First-principles data

[r2SCAN+rVV10 with HSE06 band edges] Ga(001) [Cmce] contact on ZnS(110) [F-43m] (remark: this method failed a lab check: a barrier's change between two metals on one substrate): Schottky barrier Φn = 1.46 eV, Schottky barrier Φp = 1.95 eV
[r2SCAN+rVV10] Fm-3m CaF2(111) on P41212 SiO2(101): shortest interatomic distance across the interface = 1.59 angstrom, potential step due to the interface dipole = -2.44 eV